Calculated properties

At the optB88-vdW level, a Hf atom occupying an Al lattice site in TiSi2-type Al2Ru (1 in every 16 substituted) (remark: doubtful: it includes the strain energy of another functional's geometry) shows a substitution energy of 1.40 eV.
At the DFT (r2SCAN) level, a Ca atom occupying a Ba lattice site in MgZn2-type BaMg2 (1 in every 12 substituted) shows a substitution energy of 0.07 eV.
At the DFT (r2SCAN) level, a Si atom occupying a Ge lattice site (5-fold site) in Ge3LaRu (space group #107) (1 in every 15 substituted) shows a substitution energy of -0.04 eV.
At the hybrid DFT (HSE06) level, a Ba atom occupying a La lattice site (next to 12 Ge) in Ge3IrLa2 (space group #191) (1 in every 8 substituted) shows a substitution energy of 1.36 eV.
According to DFT (r2SCAN), a Cd atom occupying a Sc lattice site (site 2 of 2) in HfO6PbSc2 (space group #146) (1 in every 8 substituted) has a substitution energy of 7.60 eV.
According to PET-OMAD-S (machine-learned potential), a P atom occupying a N lattice site in NTa3Zn2 (space group #213) (1 in every 4 substituted) has a substitution energy of 2.37 eV.
According to PET-OMat-S (machine-learned potential), a Lu atom occupying a Sc lattice site (next to 8 Sc and 4 Zr) in MgSc4Zr (space group #123) (1 in every 16 substituted) has a substitution energy of 0.09 eV.
At the DFT-PBEsol level, Hg substituting for Al (3-fold site) in LaRhAl5 (space group P4/mmm) (1 in 20) (remark: doubtful) shows a substitution energy of 0.66 eV.
At the DFT (LDA) level, a Pb atom occupying an As lattice site (site 2 of 2) in As3Cs2 (space group #69) (1 in every 18 substituted) (remark: doubtful: it includes the strain energy of another functional's geometry) shows a substitution energy of 0.65 eV.
At the SevenNet-l3i5 (machine-learned potential) level, a Zr atom occupying a U lattice site in AgCu4U (space group #216) (1 in every 4 substituted) (remark: not the ground state) shows a substitution energy of -1.47 eV.
At the DFT (r2SCAN) level, a Mg atom occupying a Co lattice site in inverse Heusler CoFe2Ge (1 in every 8 substituted) shows a substitution energy of 1.13 eV.
At the DFT (LDA) level, P substituting for Te in WSTe (space group P-6m2) (1 in 8) (remark: doubtful: it includes the strain energy of another functional's geometry) shows a substitution energy of -0.12 eV.